Calculated properties

Q: What does DFT (r2SCAN) give for AlYO3 [Imma]?
A: The electron band mass is 0.78 m₀.

Task: estimate the SCAN result for PdCs2Se2 [Immm].
Answer: electron band mass 1.00 m₀

Task: estimate the DFT (PBEsol) result for Zn2SnGeN4 [I-4].
Answer: electron band mass 0.09 m₀

Task: estimate the DFT (r2SCAN) result for GaAlS2Se [Cm] (remark: doubtful).
Answer: electron band mass 0.27 m₀

Q: What does DFT (r2SCAN) give for BiGaZn2O6 [R3]?
A: The electron band mass is 0.20 m₀.

Task: estimate the r2SCAN+rVV10 result for In7NP6 [I-4m2].
Answer: electron band mass 0.06 m₀

Q: What does DFT (r2SCAN) give for CdGaAsS [R3m]?
A: The electron band mass is 0.07 m₀.

Q: What does DFT (r2SCAN) give for LuKO2 [P63/mmc]?
A: The electron band mass is 0.42 m₀.

Q: What does DFT (r2SCAN) give for AuZnRbS2 [Cmme] (remark: doubtful)?
A: The electron band mass is 0.59 m₀.

Q: What does DFT (r2SCAN) give for Hf4Se7S [Cm] (remark: doubtful)?
A: The electron band mass is 0.56 m₀.

Q: What does mTASK give for CsSrTlCl6 [P312]?
A: The electron band mass is 3.31 m₀.

Task: estimate the DFT (PBEsol) result for CdAgCuSiSe2Te2 [P1] (remark: doubtful: the gap is so narrow that the bands may be inverted).
Answer: electron band mass 0.05 m₀

Q: What does DFT (PBEsol) give for NaCu2PSe3S [Cm]?
A: The electron band mass is 0.17 m₀.

Task: estimate the AM05 result for InGaAl2O6 [R3m].
Answer: electron band mass 0.30 m₀

Q: What does DFT (PBEsol) give for SrCa3Cd2O6 [C2]?
A: The electron band mass is 0.31 m₀.

Task: estimate the rev-vdW-DF2 result for Mg2Pb3S5 [R-3m].
Answer: electron band mass 0.31 m₀